Calculated properties

formula & space group & method & shortest distance from B to its first shell of neighbours [Å] & longest distance from B to its first shell of neighbours [Å] \\
\hline
monoclinic B₂Co₂FeNi & Cm, No. 8 & PBEsol & 2.085 & 2.136 \\
monoclinic B₈CrW & C2/m, No. 12 & PBE & 1.750 & 2.288 \\